First-principles data

r2SCAN+rVV10 predicts that a Mo atom (in Cl3MoO; bonded to O and 3 Cl, and to O of the surface) of reacted MoOCl4 (split into Cl3MoO (on Ir and O) and Cl (on Ir)) on Ir(111), with a quarter layer of O in fcc hollows (2×2) (coverage 0.98 per nm²) (remark: other products may be lower) has an interatomic distance between bonded Mo and O atoms of 1.76 Å, a minimum Mo–Cl bond length of 2.27 Å, a maximum Mo–Cl bond length of 2.55 Å, a Mo–O bond length to the surface of 1.76 Å and a vertical distance above the highest heavy atom of the adsorbate-free surface of 1.8 Å.